compound & system & functional & remark & result \\
\hline
OH-terminated amorphous SiO2 (4.1 OH nm⁻²) & band of the antisymmetric deformation of CH3 bonded to C (3 modes per cell) at the reacting site before the step O-H* + (O)2Hf(NEtMe)2* → (O)3Hf(NEtMe)* + HNEtMe (earlier: Hf(NEtMe)4 binds at O-H and loses NEtMe as HNEtMe, then the grafted group loses NEtMe as HNEtMe to another O-H), cell covering 1.5 square nanometres & DFT (PBEsol) & not checked against measurements; one small patch, and a learned potential made the glass & infrared band strength per cell for out-of-plane polarisation 2.1 km/mol \\
(2×1)-reconstructed Si(100) surface with each dimer atom capped by a single H & band of the Mo-Si stretch of Si bonded to Mo and three Si (mixed with the motion of the slab's own bonds; one mode per cell) at the reacting site after the step Si-H* + Mo(NtBu)2(NMe2)2 → Si-Mo(NtBu)2(NMe2)* + HNMe2, cell covering 1.2 square nanometres & DFT (PBEsol) & not checked against measurements; the product may have lower forms; rough, from few k-points & IR intensity per cell summed over both in-plane directions 0.2 km/mol \\
OH-terminated amorphous HfO2 (6.7 OH nm⁻²) & band of the antisymmetric Hf-O stretch of OH bonded to two Hf (the higher in wavenumber of 2 such; one mode per cell) at the reacting site after the step O-HfCl3* + H2O → O-HfCl2(OH)* + HCl (earlier: HfCl4 binds at O-H and loses Cl as HCl), cell covering 1.2 square nanometres & r2SCAN+rVV10 & not checked against measurements; one small patch, and a learned potential made the glass; the product may have lower forms; less sure, as it couples to atoms that were held & infrared band strength per cell for out-of-plane polarisation 14 km/mol \\
hydroxylated hexagonal La2O3(0001) surface with 10.0 OH/nm² & band of the antisymmetric La-O stretch of O bonded to Hf and three La (mixed with the Hf-O stretch of OH bonded to Hf and two La; skeletal bend at La bonded to eight O; one mode per cell) at the reacting site before the step O-HfCl3* + H2O → O-HfCl2(OH)* + HCl (earlier: HfCl4 binds at O-H and loses Cl as HCl), cell covering 1.2 square nanometres & rev-vdW-DF2 & not checked against measurements; one of several forms of this termination & infrared band strength per cell for out-of-plane polarisation 0.2 km/mol \\
Ir(111) with 0.25 ML of O in fcc hollows, (2×2) & band of the C-H stretch of CH bonded to two C and Ru (the higher in wavenumber of 2 such; 7 modes per cell) at the reacting site after the step Ru(EtCp)2 → C14H17Ru* + H* (Ru(EtCp)2 dissociates at a C-H bond of an ethyl's CH3), cell covering 1.0 square nanometres & r2SCAN+rVV10 & not checked against measurements; the product may have lower forms & infrared band strength per cell for out-of-plane polarisation 10 km/mol \\
amorphous InGaZnO4 with 6.9 OH per nm² & band of the O-H stretch of OH bonded to two Zn (one mode per cell) at the reacting site before the step O-H* + O-ZnEt* → (O)2Zn* + C2H6 (earlier: ZnEt2 binds at O-H and loses Et as C2H6), 1.2 nm² cell & r2SCAN+rVV10 & not checked against measurements; one small patch, and a learned potential made the glass & infrared band strength per cell for out-of-plane polarisation 11 km/mol \\
GaN(10-10) with NH2 and H coadsorbed one per site on all first-layer Ga and N atoms respectively & band of the rock of NH2 bonded to Ga (the lower in wavenumber of 2 such; one mode per cell) at the reacting site after the step N-H* + HfCl4 → N-HfCl3* + HCl, cell covering 1.0 square nanometres & rev-vdW-DF2 & not checked against measurements; the product may have lower forms & infrared band strength per cell for out-of-plane polarisation 0.3 km/mol \\
bare copper (111) substrate & band of the S-C stretch of CH2 bonded to C and S (one mode per cell) at the reacting site after the step EtSH → SEt* + H* (EtSH dissociates at a bond to H), cell covering 0.9 square nanometres & rev-vdW-DF2 & not checked against measurements; the product may have lower forms & infrared band strength per cell for out-of-plane polarisation 0.5 km/mol \\
Ge(110) with adsorbed H covering the rest of the surface & band of the bend of GeH bonded to three Ge (2 modes per cell) beside the reacting site before the step GeH4(g) → GeH3* + H* (at two bonded surface atoms (bare Ge and bare Ge)), cell covering 1.4 square nanometres & r2SCAN+rVV10 & not checked against measurements & infrared band strength per cell for out-of-plane polarisation 1.5 km/mol \\
clean α-Al2O3(0001) surface & band of the antisymmetric deformation of CH3 bonded to N (mixed with the umbrella of CH3 bonded to N; 8 modes per cell) at the reacting site after the step SiMe2(NMe2)2 → SiMe2(NMe2)* + NMe2*, cell covering 1.4 square nanometres & DFT (PBEsol) & not checked against measurements; other bonds also changed, which the equation doesn't show; the product may have lower forms & infrared band strength per cell for out-of-plane polarisation 24 km/mol \\
bare Mo(110) & band of the Si-C stretch of CH3 bonded to Si (one mode per cell) at the reacting site before the step Cl* + SiMe3* → SiMe3Cl (earlier: SiMe3Cl dissociates at its bond to Cl), 1.1 nm² cell & rev-vdW-DF2 & not checked against measurements & infrared band strength per cell for out-of-plane polarisation 1.8 km/mol \\
β-Si3N4(0001) with 6.0 NH2 and 6.0 NH per nm² & band of the C-C stretch of CH3 bonded to C (mixed with the Si-N stretch of NH bonded to Hf and Si; N-C stretch of CH2 bonded to C and N; the lower in wavenumber of 2 such; one mode per cell) at the reacting site before the step N-Hf(NH2)(NEtMe)2* + NH3 → N-Hf(NH2)2(NEtMe)* + HNEtMe (earlier: Hf(NEtMe)4 binds at N-H and loses NEtMe as HNEtMe, then NH3 replaces the grafted group's NEtMe with NH2, releasing HNEtMe), 1.5 nm² cell & DFT (PBEsol) & not checked against measurements & infrared band strength per cell for out-of-plane polarisation 0.5 km/mol \\
Ru(0001), with a quarter layer of O in hcp hollows (2×2) & band of the C-H stretch of CH3 bonded to Al and Ru (the lower in wavenumber of 2 such; one mode per cell) at the reacting site after the step AlMe3 → AlMe2* + Me*, cell covering 1.0 square nanometres & DFT (PBEsol) & not checked against measurements; the product may have lower forms & infrared band strength per cell for out-of-plane polarisation 3.1 km/mol \\
H-passivated Si0.5Ge0.5(100)-2×1 surface with one H atom per dimer atom & band of the symmetric C-H stretch of CH3 bonded to C (3 modes per cell) at the reacting site after the step Si-H* + Hf(NEtMe)4 → Si-Hf(NEtMe)3* + HNEtMe, cell covering 1.2 square nanometres & rev-vdW-DF2 & not checked against measurements; one random arrangement of the alloy; the product may have lower forms & infrared band strength per cell for out-of-plane polarisation 13 km/mol \\
bare rhodium (111) substrate & band of the rock of CH3 bonded to O (2 modes per cell) at the reacting site before the step OMe* + H* → MeOH (earlier: MeOH dissociates at a bond to H), cell covering 1.0 square nanometres & r2SCAN+rVV10 & not checked against measurements & infrared band strength per cell for out-of-plane polarisation 0.1 km/mol \\